compound & space group & case & functional & remark & result \\
\hline
ordered Ga$_{0.125}$Al$_{0.875}$N & Cm & Ba$_\text{Al}$, ordered alloy, Wyckoff position 2a, coordinated by 4 N at an average distance of 1.90 Å & DD-RSH-CAM & a lower state may be missing; a further charge may be stable; this method missed its lab check & most positive thermodynamically stable charge state 3 e; lowest stable net charge -1 e \\
alpha-As2Te3 & C2/m & Ba on As's site, on the 4i site with 3 Te neighbours at a mean 2.67 Å & DD-RSH-CAM & a lower state may be missing; a charge may not be stable; a further charge may be stable; this method missed its lab check & most positive thermodynamically stable charge state 1 e; lowest stable net charge -1 e \\
Fe on W's site beside O on Se's site in free-standing monolayer 2H-WSe2 & - & - & HSE & a charge is only barely stable & maximum stable defect charge q$_{max}$ 1 e; lower end of the range of stable charges -1 e \\
2H-MoSe$_{2}$ & - & Cr$_\text{i}$ & DD-RSH-CAM & a lower state may be missing; this method missed its lab check & most positive thermodynamically stable charge state 2 e; lowest stable net charge 0.00 e \\
zinc-blende ZnS & - & Fe$_\text{Zn}$ & DD-RSH-CAM & this method missed its lab check & most positive thermodynamically stable charge state 1 e; lowest stable net charge 0.00 e \\
ordered Ga$_{0.5}$Al$_{0.5}$Sb & P-4m2 & C$_\text{Ga}$, alloy with ordered site occupancies & HSE & this method missed its lab check & most positive thermodynamically stable charge state 1 e; lowest stable net charge -1 e \\
ordered In$_{0.25}$Al$_{0.75}$P & P-43m & Zr$_\text{In}$, alloy with ordered site occupancies & DD-RSH-CAM & a further charge may be stable; this method missed its lab check & most positive thermodynamically stable charge state 1 e; lowest stable net charge 0.00 e \\
2H-MoTe$_{2}$ & - & Cr$_\text{i}$ & HSE & a lower state may be missing; this method missed its lab check & most positive thermodynamically stable charge state 2 e; lowest stable net charge -1 e \\
luzonite-type Ga$_{0.75}$Al$_{0.25}$As & - & Cr$_\text{i}$, alloy with ordered site occupancies & DD-RSH-CAM & a lower state may be missing; a charge may not be stable; this method missed its lab check & most positive thermodynamically stable charge state 2 e \\
BiSbTe$_{3}$ & P2/m & Zn$_\text{Bi}$, alloy with ordered site occupancies & HSE & this method missed its lab check & most positive thermodynamically stable charge state 0.00 e; lowest stable net charge -1 e \\
hafnon (HfSiO$_{4}$) & - & N$_\text{O}$ & HSE & a further charge may be stable; the carriers may be the host's own; a charge may not be stable; not checked against measurements & most positive thermodynamically stable charge state 5 e \\
rhombohedral Bi$_{2}$Te$_{3}$ & R-3m & Re$_\text{Bi}$ & HSE & this method missed its lab check & most positive thermodynamically stable charge state 1 e; lowest stable net charge 0.00 e \\
O on N's site beside O on N's site in free-standing monolayer h-BN & - & - & dielectric-dependent range-separated hybrid r2SCAN & - & maximum stable defect charge q$_{max}$ 2 e; lower end of the range of stable charges -1 e \\
rhombohedral LaAlO$_{3}$ & - & Ag$_\text{Al}$ & DD-RSH-CAM & - & most positive thermodynamically stable charge state 2 e; lowest stable net charge -2 e \\
cubic SrTiO$_{3}$ & - & Ce$_\text{Sr}$ & HSE & a further charge may be stable; not checked against measurements & most positive thermodynamically stable charge state 2 e; lowest stable net charge 0.00 e \\
α-AlF3 & R-3c & Nb on Al's site & DD-RSH-CAM & - & most positive thermodynamically stable charge state 2 e; lowest stable net charge -2 e \\
substitutional defect Co_Hf in an unsupported 1T-HfSe$_{2}$ sheet one monolayer thick & - & - & HSE & - & maximum stable defect charge q$_{max}$ 0.00 e; lower end of the range of stable charges -2 e \\
InAlP2 & P-4m2 & interstitial Au & DD-RSH-CAM & a lower state may be missing; this method missed its lab check & most positive thermodynamically stable charge state 1 e; lowest stable net charge -1 e \\
stibnite Sb2S3 & Pnma & interstitial Zn & r2SCAN+rVV10 with HSE06 band edges & a further charge may be stable; a lower state may be missing & most positive thermodynamically stable charge state 2 e; lowest stable net charge 0.00 e \\
rhombohedral BaTiO$_{3}$ & - & Na$_\text{Ba}$ & DD-RSH-CAM & a further charge may be stable; this method missed its lab check & most positive thermodynamically stable charge state 3 e; lowest stable net charge -1 e \\
inverse spinel Zn$_{2}$SnO$_{4}$ & P4$_{1}$22 & As$_\text{O}$, 8d site, nearest neighbors 3 Zn + 1 Sn, mean bond length 2.04 Å & DD-RSH-CAM & a lower state may be missing; the carriers may be the host's own; a charge may not be stable; a further charge may be stable; this method missed its lab check & most positive thermodynamically stable charge state 7 e \\
zeta-Nb$_{2}$O$_{5}$ & - & Pt$_\text{Nb}$ & HSE & a further charge may be stable & most positive thermodynamically stable charge state 2 e \\
cubic Sc$_{2}$O$_{3}$ & - & K$_\text{i}$ & HSE & the carriers may be the host's own; a lower state may be missing; a further charge may be stable; this method missed its lab check & most positive thermodynamically stable charge state 1 e; lowest stable net charge 0.00 e \\
antimonselite (Sb$_{2}$Se$_{3}$) & - & Si$_\text{i}$ & r2SCAN+rVV10 with HSE06 band edges & a further charge may be stable; a lower state may be missing & most positive thermodynamically stable charge state 4 e; lowest stable net charge 0.00 e \\
zinc-blende AlP & F-43m & interstitial Au & HSE & a lower state may be missing; a further charge may be stable; this method missed its lab check & most positive thermodynamically stable charge state 1 e; lowest stable net charge -1 e \\
ScAl7N8 & Cm & Li on Sc's site, an ordered alloy & HSE & a further charge may be stable & most positive thermodynamically stable charge state 3 e; lowest stable net charge -2 e \\